DFT results

ordered GaSe$_{0.5}$S$_{0.5}$ (space group P$\bar{6}$m2, hexagonal), Hg at the Ga position (site 2 of 4), on 1 of 24 sublattice sites by r²SCAN+rVV10 (remark: doubtful) → net spin moment of the cell 0.125 μB, largest spin moment on one atom 0.012 μB
Ta2Te3 (space group C2/m) by r²SCAN+D3(BJ)-ATM → density of states within about 0.2 eV of the Fermi level 0.336 states/eV per atom